Crystal & Theory & Remark & Single-path rate of adatom descent at the step via the hopping mechanism at 25 °C [s⁻¹] & Single-path rate of adatom descent at the step via the hopping mechanism at 100 °C [s⁻¹] & Single-path rate of adatom descent at the step via the hopping mechanism at 250 °C [s⁻¹] & Single-path rate of adatom descent at the step via the hopping mechanism at 400 °C [s⁻¹] \\
\hline
single Co adatom at an A step (with a square microfacet) of Cu(111) & transition-state theory on r2SCAN+rVV10 & this method missed its lab check on barriers & 4.9 & 1100 & 520000 & 1.6e+07 \\
one adsorbed iridium atom at a step with a triangular microfacet (B type) on the (0001) surface of ruthenium & transition-state theory on r2SCAN+rVV10 with PBEsol's prefactor & this method missed its lab check on barriers; the program warned about an electronic state; the slab's magnetism may be an artefact & 20000 & 800000 & 5.3e+07 & 5.5e+08 \\
a single Ir adatom at a B step (with a triangular microfacet), with In in every second site of its edge, of Ir(111) & transition-state theory on RPBE with r2SCAN+rVV10's prefactor & the same calculation in r2SCAN+rVV10 missed its lab check on barriers; the adatom is metastable, as it's lower once it enters or rearranges the surface; the added element's arrangement is assumed & 0.0035 & 3.1 & 7300 & 540000 \\